{"formula": "rubidium actinium tin sulfide RbAcSnS3", "sg": "P2_1/m, No. 11", "xc": "r2SCAN+rVV10", "electron mass parallel to the b-axis [m_0]": 0.19, "conduction-band effective mass at 4° from the a axis [m_0]": 3.8, "effective mass of electrons at an angle of 4° to the normal of the ab plane [m_0]": 12}
{"formula": "Ra2PoF2", "sg": "I4/mmm", "xc": "r2SCAN+rVV10", "energy separation between the two highest valence bands [eV]": 0.00}
{"formula": "NbVPt2", "sg": "Cmmm", "xc": "DFT (r2SCAN)", "absolute value of eQV_zz/h at the vanadium nucleus [MHz]": 2.12, "highest pure quadrupole resonance frequency of vanadium [MHz]": 0.454}
{"formula": "KNaIn2Br8", "sg": "I-4m2", "xc": "r2SCAN+rVV10", "first-neighbor distance r(In–Br) [angstrom]": 2.51, "first-neighbor distance r(Na–Br) [angstrom]": 3.16, "first-neighbor distance r(K–Br) [angstrom]": 3.22}
{"formula": "molybdenum nickel germanide Mo2Ni3Ge", "sg": "P6_3/mmc, No. 194", "xc": "DFT (r2SCAN)", "N(EF) [per eV per atom]": 0.69}
{"formula": "Sc2Rh12Si7", "sg": "P-3", "xc": "DFT (r2SCAN)", "average net Bader charge per Sc atom [e]": 1.71, "average net Bader charge per Rh atom [e]": -0.80, "average net Bader charge per Si atom [e]": 0.88}
{"formula": "MgMn2Ge4O12", "sg": "C2, No. 5", "xc": "hybrid DFT (HSE06)", "calculated energy band gap [eV]": 2.73}
{"formula": "intermetallic BaPtIn2", "sg": "Cmcm, No. 63", "xc": "DFT (r2SCAN)", "stiffness matrix element C11 [GPa]": 103, "stiffness matrix element C12 [GPa]": 38.8, "stiffness matrix element C13 [GPa]": 53.9, "stiffness matrix element C22 [GPa]": 53.0, "stiffness matrix element C23 [GPa]": 30.6, "stiffness matrix element C33 [GPa]": 92.0}